First-principles data

AM05 gives 312 MAX phase Ti3C2Ge ((0001) in-plane biaxial strain of +1.6%) a density of states within about 0.4 eV of the Fermi level of 0.326 states/eV per atom.
PET-OMat-S+D3(BJ) (machine-learned potential) gives Ac2SH4 [#166] (remark: without LO-TO splitting) a top optical phonon of 1177 cm-1.
SevenNet-l3i5 (machine-learned potential) gives MgTiCuZn [#216] ((110) in-plane biaxial strain of +2%) an energy relative to the unstrained cell of 5.780 meV/atom and a mean in-plane stress, positive in tension of 2.865 GPa.
PET-OMAD-S (machine-learned potential) gives stannite-type Cu2HgGeTe4 (keeping the Cu2HgSnTe4 lattice) a lowest optical phonon at the zone centre (negative if imaginary) of 36.64 cm⁻¹.